DFT results

Q: What does DFT-PBEsol give for Te on Ge's site next to a vacancy of Ge in diamond-cubic Ge in Fd-3m (in the lowest form on its migration path) (remark: the same calculation in r2SCAN missed its lab check)?
A: The V_rel (q = -2, EF = VBM) is -9.9 Å³ and the relaxation volume in charge state -2 with the Fermi level at the conduction band minimum is -24.1 Å³.

Task: estimate the DFT-HSE06 result for Fe substituting for Al (Fe_Al) in α-alumina in R-3c (lowest-energy structure taken separately for each charge) (remark: not checked against measurements).
Answer: relaxation volume ΔV_rel of the 0 charge state 4.2 Å³

Task: estimate the DD-r2SCAN result for Os substituting for Si (Os_Si) in quartz (silica) in P3_221 (lowest-energy structure taken separately for each charge) (remark: not checked against measurements).
Answer: V_rel (q = +1, EF = VBM) 4.7 Å³ and relaxation volume in charge state +1 with the Fermi level at the conduction band minimum 25.4 Å³

Task: estimate the DFT-r2SCAN result for Ni substituting for Rh (Ni_Rh) in RhAl (rhodium aluminide) in Pm-3m.
Answer: point-defect relaxation volume from a 216-site supercell calculation -2.3 Å³, d_min(defect–Al) 2.55 Å and Bader charge on the Ni point-defect atom -1.25 e

Q: What does DFT-r2SCAN give for the vacancy-P pair (Va_Si–P_Si) in beta-silicon nitride in P6_3/m (lowest-energy structure taken separately for each charge) (remark: not checked against measurements)?
A: The V_rel (q = -3, EF = VBM) is 3.4 Å³, the relaxation volume in charge state -3 with the Fermi level at the conduction band minimum is -3.6 Å³, the strain derivative of the defect formation energy, dE_f/dε, for biaxial tension in the (001) plane, q = -3, EF at the VBM is -80 meV/%, the strain derivative of the defect formation energy for uniaxial stress along [100] (tensile strain positive), charge state -3, EF at the VBM, minimum over defect orientations is -136 meV/% and the maximum strain derivative of the defect formation energy over orientations, uniaxial tension along [100], charge state -3, Fermi level at the VBM is 97 meV/%.

Q: What does RPBE give for a Cu-vacancy complex (Va_Co–Cu_Co) in alpha-cobalt (in the lowest-energy configuration along its migration path) (remark: a rival form or path lies close; this method missed its lab check)?
A: The Ω_rel is -1.9 Å³.

Task: estimate the DFT-r2SCAN result for an Al-on-Pt antisite (Al_Pt) in PtAl intermetallic in P2_13.
Answer: point-defect relaxation volume from a 216-site supercell calculation 3.5 Å³, d_min(defect–Al) 2.66 Å and displacement of the Al defect atom from its site center 0.07 Å

Task: estimate the RPBE result for substitutional Zr (Zr_Cu) in Cu (copper) in Fm-3m (remark: the same calculation in PBEsol missed its lab check).
Answer: Ω_rel 11.9 Å³, rate of change of formation energy with (111) in-plane biaxial tensile strain -121 meV/% and ∂E_form/∂ε for [100] uniaxial loading with free lateral relaxation, tensile strain positive -17 meV/%

Q: What does DFT-r2SCAN give for the bound F–vacancy pair, with the vacancy on the Al site, in CuAl2 (copper dialuminide) in I4/mcm (nearest neighbors of F: 2 Al) (remark: rough, from a coarse k-mesh)?
A: The Ω_rel is 5.8 Å³.

Q: What does DFT-r2SCAN give for the Ti-N pair (Ti_Hf–N_O) in HfO2 (hafnium oxide) in Pca2_1 (lowest-energy structure taken separately for each charge) (remark: not checked against measurements)?
A: The V_rel (q = +3, EF = VBM) is 1.4 Å³, the relaxation volume in charge state +3 with the Fermi level at the conduction band minimum is 6.7 Å³, the strain derivative of the defect formation energy, dE_f/dε, for biaxial tension in the (001) plane, q = +3, EF at the VBM is -15 meV/% and the dE_f/dε (uniaxial stress ∥ [100], tensile ε > 0, q = +3, EF = E_VBM) is -19 meV/%.

Task: estimate the DFT-HSE06 result for an interstitial C atom (C_i) in β-gallium oxide in C2/m (lowest-energy structure taken separately for each charge) (remark: not checked against measurements).
Answer: V_rel (q = +2, EF = VBM) 11.8 Å³, relaxation volume in charge state +2 with the Fermi level at the conduction band minimum 26.6 Å³, strain derivative of the defect formation energy, dE_f/dε, for biaxial tension in the (001) plane, q = +2, EF at the VBM 5 meV/% and dE_f/dε (uniaxial stress ∥ [100], tensile ε > 0, q = +2, EF = E_VBM) 71 meV/%

Q: What does DFT-PBEsol give for substitutional In (In_Ir) in face-centered cubic iridium (remark: this method missed its lab check)?
A: The Ω_rel is 4.5 Å³, the rate of change of formation energy with (111) in-plane biaxial tensile strain is -162 meV/% and the ∂E_form/∂ε for [100] uniaxial loading with free lateral relaxation, tensile strain positive is -47 meV/%.

Task: estimate the DFT-HSE06 result for interstitial Ni in zinc-blende SiGe in F-43m (an ordered alloy, in the lowest form on its migration path) (remark: not checked against measurements).
Answer: relaxation volume ΔV_rel of the 0 charge state 5.4 Å³

Task: estimate the DFT-HSE06 result for Ni on Si's site in 3C-SiC in F-43m (in its lowest form at each charge) (remark: not checked against measurements).
Answer: V_rel (q = +1, EF = VBM) 0.6 Å³, relaxation volume in charge state +1 with the Fermi level at the conduction band minimum 0.2 Å³, strain derivative of the defect formation energy, dE_f/dε, for biaxial tension in the (001) plane, q = +1, EF at the VBM -12 meV/%, strain derivative of the defect formation energy for uniaxial stress along [110] (tensile strain positive), charge state +1, EF at the VBM, minimum over defect orientations -32 meV/% and maximum strain derivative of the defect formation energy over orientations, uniaxial tension along [110], charge state +1, Fermi level at the VBM 19 meV/%

Task: estimate the DD-r2SCAN result for a native Si interstitial (Si_i) in diamond cubic silicon (lowest-energy structure taken separately for each charge).
Answer: relaxation volume ΔV_rel of the 0 charge state 12.4 Å³, lower bound over defect orientations of the formation energy change per unit tensile biaxial strain in the (001) plane, defect charge 0 -126 meV/%, max. slope of formation energy vs. (001) biaxial tensile strain across orientational variants of the defect, charge 0 -83 meV/%, strain derivative of the defect formation energy for uniaxial stress along [110] (tensile strain positive), charge state 0, minimum over defect orientations -122 meV/% and rate of change of the formation energy with uniaxial-stress tensile strain along [110], q = 0, highest value over orientations 4 meV/%

Task: estimate the DFT-PBEsol result for a vacancy (Va_Fe) in bcc iron (in the lowest-energy configuration along its migration path) (remark: the same calculation in RPBE missed its lab check).
Answer: Ω_rel -4.3 Å³